DFT results

With HSE06+BSE, we obtain for Ni2In-type CaH2 (input structure: Cmcm, No. 63) a reflectance at 589 nm of 19.33 % and a refractive index at 589 nm of 2.569.

Calculations on In4SiS3 in P2/c with r²SCAN yield a formation energy of -0.41 eV/atom.

With r2SCAN+D3(BJ), we obtain for Hg2SO4 in P2/c (biaxially strained by +1.2% in the (001) plane) an energy relative to the unstrained cell of 0.902 meV/atom and a mean in-plane stress, positive in tension of 0.866 GPa.

Calculations on K3Rb3H4Cl2 in C2 with HISS (remark: doubtful) yield a hole mass (harmonic mean over directions) of 2.549 m_e.

With r²SCAN, we obtain for Pd8Mn in I4/mmm (spins alternating (110) planes) a magnetic moment of 0.00 μB/atom.

With MACE-MPA-0 (machine-learned potential), we obtain for chalcopyrite AgAlSe2 (+1% uniaxial deformation along [001]) an energy relative to the unstrained cell of 0.194 meV/atom and a uniaxial stress, positive in tension of 0.251 GPa.

Calculations on Sr4PBr5 in C2/m with GGA-PBEsol yield a lowest optical phonon at the zone centre (negative if imaginary) of 28.94 cm⁻¹.

Experiment gives Mn3As2O8 (phase not stated) a formation enthalpy of -2366.3 kJ/mol, or -1.8865 eV/atom (single crystal, 298.15 K). Calculations on Mn3As2O8 in P-1 with r²SCAN (remark: not the ground state) yield a formation energy of -1.70 eV/atom.

With GGA-PBEsol, we obtain for Cd2GaBiO6 in R3 a lowest optical phonon at the zone centre (negative if imaginary) of 93.46 cm⁻¹.

Calculations on InAl7As7P in Cm (pressure: 8 GPa) with PET-MAD-S 1.6 (machine-learned potential) yield a volume of 21.1 Å³/atom.

Calculations on In2Ga3Al2P7 in R3m (+1.5% uniaxial strain along [1-100]) with GGA-PBEsol (remark: doubtful) yield an electron effective mass of 0.13 m_e.

Calculations on Ba2HfO4 in I4/mmm (pressure: 15 GPa) with HSE06 yield a volume of 15.0 Å³/atom.